First-principles data

Compound; Space group; System; Theory; Remark; Result
orthorhombic ordered Cd₀.₂₅Zn₀.₇₅O; Amm2; on the lattice of MgZn3O4; DFT (PBEsol); -; electron effective mass 0.10 m_e
rhombohedral BaTiNi₂Sb₂; R3m; -1% uniaxial strain along [0001]; DFT (PBE); -; density of states within about 0.2 eV of the Fermi level 0.393 states/eV per atom
rhombohedral InAg₃O₂; R3̄m; -; SevenNet-0 (machine-learned potential); doubtful: it relaxed to a cell whose proportions differ from the given one's by over 8%; "shear modulus (Hill average) 4.43 GPa; Young's modulus (Hill average) 12.95 GPa; elastic constant C11 60.76 GPa; elastic constant C12 44.76 GPa; elastic constant C13 54.41 GPa; elastic constant C33 94.50 GPa"
trigonal PdAu₆Cu₂Sn₃; P3̄m1; at 6 GPa; DFT (PBE); -; density of states within about 0.4 eV of the Fermi level 0.272 states/eV per atom
orthorhombic ZrTa₃Si₄; Pmm2; at 6 GPa; RPBE; -; density of states within about 0.2 eV of the Fermi level 0.402 states/eV per atom
monoclinic ordered AlP₀.₈As₀.₂; Cm; -; PET-OMAD-S (machine-learned potential); -; elastic Debye temperature 474.8 K
RbCu4S3; P4/mmm; -; DFT (PBEsol); -; volume 17.3 Å³/atom
Ge2SSe; -; sheet, -1.2% biaxial strain in its plane; DFT (PBE); -; "energy relative to the unstrained cell 2.337 meV/atom; mean in-plane stress, positive in tension -0.663 N/m"